LaAu₂AlGe [No. 129] was studied in r²SCAN, where its permittivity at 633 nm (ε1) equals 1.4 and its permittivity at 633 nm (ε2) equals 15.
Within r2SCAN+U, Nd₃FeO₆ [No. 36] is found to have an elastic constant (C44) of 50.0 GPa, an elastic constant (C55) of 43.5 GPa and an elastic constant (C66) of 44.6 GPa.
Within r²SCAN, PtIn3Ga3Ge2 [P-62m] is found to have a formation energy of -0.09 eV per atom.
Within r2SCAN+rVV10, C4H8Li2O8 [P-1] is found to have a formation energy of -1.15 eV per atom.
K₆OBr₂Cl₂ [No. 12] was studied in r2SCAN+rVV10, where its mean Bader charge (K) equals 0.82 e, its mean Bader charge (O) equals -1.52 e, its mean Bader charge (Br) equals -0.84 e and its mean Bader charge (Cl) equals -0.85 e.
Within r2SCAN+rVV10, C₈H₂₀N₂O₂S [No. 15] is found to have a formation energy of -0.28 eV per atom.
Within r²SCAN, Ta5Ru [P4/mmm] is found to have an interband ε2 (0.5 eV) of 77, an interband ε2 (0.75 eV) of 44, an interband ε2 (1 eV) of 38, an interband ε2 (1.25 eV) of 31, an interband ε2 (1.5 eV) of 31 and an interband ε2 (2 eV) of 23.
Within r²SCAN, Ca₂Rh₄Sn₃ [No. 64] is found to have a mean Bader basin volume (Ca) of 13.5 Å³, a mean Bader basin volume (Rh) of 22.2 Å³ and a mean Bader basin volume (Sn) of 20.4 Å³.